## α-WB in I41/amd, face: (1 1 2), rich: B
r²SCAN results
surface energy of the most stable (112) termination in the B-rich limit: 2.43 J/m^2
work function of the energetically preferred (112) termination in the boron-rich limit: 4.78 eV